Calculated properties

When ordered Mg₀.₅Hg₀.₅SnAs₂ (space group No. 82) (start: HSE06) is calculated with G0W0 from HSE06, the least direct gap by G0W0 from HSE06 is 0.56 eV and the excess of the least direct gap over the band gap by G0W0 from HSE06 is 0.00 eV.
We ran G0W0 from HSE06 on barium zinc phosphide (Ba₃Zn₂P₄) (space group No. 12) (start: HSE06) and found that its least direct gap by G0W0 from HSE06 is 0.64 eV and its excess of the least direct gap over the band gap by G0W0 from HSE06 is 0.13 eV.
We ran G0W0 from HSE06 on ordered Mg₀.₇₅Zn₀.₂₅S (space group No. 215) (start: HSE06) and found that its least direct gap by G0W0 from HSE06 is 5.18 eV and its excess of the least direct gap over the band gap by G0W0 from HSE06 is 0.00 eV.
We ran G0W0 from HSE06 on InSe (space group I4/mmm) (start: HSE06) and found that its least direct gap by G0W0 from HSE06 is 1.48 eV and its excess of the least direct gap over the band gap by G0W0 from HSE06 is 1.24 eV. Experimentally, InSe (rhombohedral, R3m) has a smallest direct gap of 1.35 eV.
When Ag₄ZnSi₂S₇ (space group No. 9) (start: HSE06) is calculated with G0W0 from HSE06, the least direct gap by G0W0 from HSE06 is 3.27 eV and the excess of the least direct gap over the band gap by G0W0 from HSE06 is 0.30 eV.
We ran G0W0 from HSE06 on silver cadmium indium selenide (AgCdInSe₃) (space group No. 8) (start: HSE06) and found that its least direct gap by G0W0 from HSE06 is 1.02 eV and its excess of the least direct gap over the band gap by G0W0 from HSE06 is 0.00 eV.
We ran G0W0 from HSE06 on silver mercury gallium telluride (AgHg₂GaTe₄) (space group No. 121) (start: HSE06) and found that its least direct gap by G0W0 from HSE06 is 0.75 eV and its excess of the least direct gap over the band gap by G0W0 from HSE06 is 0.00 eV.
When AgGeSiP₃ (space group No. 8) (start: HSE06) is calculated with G0W0 from HSE06, the least direct gap by G0W0 from HSE06 is 0.57 eV and the excess of the least direct gap over the band gap by G0W0 from HSE06 is 0.06 eV.